Within LDA, an R-type MoS2 homobilayer switching from AbA BcB to AbA CaC stacking by interlayer sliding (biaxial strain ε = -4%, site order: bottom to top, uppercase = anion) (remark: not checked against measurements; the LDA lacks long-range dispersion) is found to have an interlayer binding energy Eb of 12.04 meV/Å^2.